DFT results

Ti-Rh compound TiRh₄ (space group No. 139), with the lattice vectors of CrRh₄
functional: HSE06
average DOS within approximately ±0.2 eV of the Fermi level: 0.721 states/eV per atom

K₂S₂Se₂SnTh (space group No. 10)
functional: PBEsol
modulus of rigidity (Hill average): 21.21 GPa
Young's modulus (Voigt–Reuss–Hill average): 53.35 GPa
highest Γ-point phonon frequency of the simulation cell: 266.5 cm-1
ΔE_mix vs. P2/m K₂ThSnSe₄ and P2/m K₂ThSnS₄: 21.12 meV per atom
ν_VRH: 0.258
polycrystalline P-wave velocity: 3.732 km s⁻¹

IPTe (space group No. 156), with the lattice vectors of TeAsI
functional: r2SCAN+D3(BJ)
mean nearest-neighbor separation: 2.820 angstrom
mean P-site bond distance (CN = 6): 2.861 angstrom

B₂PSb (space group No. 160)
functional: PBEsol on HSE06 bands + spin-orbit coupling
remark: doubtful
direction-averaged hole drift mobility at room temperature: 2610 cm2/V·s
hole mobility perpendicular to the c axis at room temperature: 3378 cm2/V·s
c-axis hole mobility at room temperature: 1073 cm2/V·s
hole mobility at room temperature averaged over directions in the strained plane: 2225 cm2/V·s
hole mobility μh normal to the plane of strain at room temperature: 3378 cm2/V·s